DFT results

Compound; Symmetry; System; Functional; Remark; Electron affinity (EA) [eV]; lab value
MoSeTe; P63mc; sheet, 3 layers; LDA; doubtful; 3.7; -
CsCl-type CsBr; Pm-3m; (110) surface, 12.0 Å film; PBE; -; 1.2; -
monoclinic HfO2(001) slab; -; 7.8 Å slab; PBEsol; -; 3.0; HfO2 (phase not stated): electron affinity 2.7 eV
Y2Sc2InN5(110) slab; I4mm; 4.7 Å slab; PBE; -; 2.2; -
ordered MgSe0.75Te0.25(010) slab; Cm; 10.7 Å slab; PBEsol; -; 3.5; -
MgV2O6(010) slab; C2/m; 6.9 Å slab; HSEsol; -; 4.5; -
ordered Rb0.5Na0.5F(110) slab; P4/mmm; 5.3 Å slab; PBEsol; -; 1.0; -
HgP4(010) slab; P2_1/c; 13.0 Å slab; r2SCAN; -; 4.4; -
rutile (TiO2); -; (100) surface, 9.2 Å slab; HSEsol; -; 4.8; TiO2 (rutile, P42/mnm): electron affinity 3.9 eV (approximate)
Hf2ZrS2Se4; Cm; atomically thin sheet, 1 ML; HSE06; -; 4.8; -
ZrSn3Se8; P-3m1; atomically thin sheet, 1 ML; HSE06; -; 5.7; -
wurtzite GaAs(11-20) slab; -; 6.0 Å slab; HSE06@PBE; -; 4.2; GaAs (cubic, F-43m): electron affinity 4.07 eV
WS2; -; atomically thin sheet; HSE06; -; 3.6; -
Mg5ZnO6(100) slab; C2/m; 19.0 Å slab; PBE0@PBE; -; 1.2; -
GeTe; -; (10-10) film, about 7 Å thick, with Se for the outermost Te; r2SCAN+SOC; -; 4.5; -
WMo2S6; -; neutral W vacancy in a sheet, 36-atom cell; PBEsol; -; 5.5; -
Ga2AlSb3(100) slab; I-4m2; 8.8 Å slab; PBE+D4; -; 4.0; -
Ca2OsH6(111) slab; Fm-3m; 16.5 Å slab; PBEsol; -; 1.2; -
GeSb2Te4; R3m; atomically thin sheet, 1 ML; r2SCAN+rVV10; doubtful; 4.2; -
ordered SnSe0.5Te0.5(11-20) slab; R-3m; 8.6 Å slab; HSE06; -; 3.8; -
HfSSe; Cm; atomically thin sheet, 1 ML; PBE; -; 5.1; -
ordered Al0.5In0.25Ga0.25Se; -; atomically thin sheet; PBE; doubtful; 3.9; -
orthorhombic Cu2GeSe3(100) slab; -; 4.0 Å slab; PBE+D3(BJ); -; 4.2; -
SnS; Pnma; (010) surface, 8.1 Å film; rVV10; -; 4.2; SnS (Pnma): electron affinity 3.65 eV (single crystal, 300 K, XPS and IPES)